Computed values

Task: estimate the r2SCAN+rVV10 result for monoclinic Cl7ThTl3 (Cm).
Answer: calculated bandgap 4.09 eV

Task: estimate the r2SCAN shifted to the HSE06 gap result for rhombohedral B2CaNbO6 (R-3).
Answer: long-wavelength limit of the optical refractive index n_∞ 1.87, electronic contribution to the dielectric constant 3.48, index of refraction at 589 nm 2.09, birefringence Δn at long wavelengths 0.147, optical birefringence at 589 nm 0.450 and threshold energy for direct absorption of 1 per micrometer 2.17 eV